DFT results

a-InGaZnO₄ (low density, 5.53 g/cc), O atom (bonded to 2 Ga and 1 Zn; to 1 In, 1 Ga and 1 Zn without the defect; 2.17 Å from the defect) at an O vacancy (charge +2; the missing O was bonded to 1 Ga and 2 Zn; nearest metals Zn at 2.2 Å, Ga at 2.3 Å, Zn at 2.5 Å, Zn at 3.1 Å and Ga at 3.7 Å) by DFT-r2SCAN (remark: such values missed their lab check; a learned potential made the glass) -> NQCC C_Q for ¹⁷O 6.22 MHz, quadrupolar asymmetry parameter η_Q 0.57